* InGa5Se6, sheet: PBEsol (remark: doubtful: the cell and its end members may not have kept one structure) alloy formation energy referenced to the corresponding InSe and GaSe sheets 7.691 meV atom⁻¹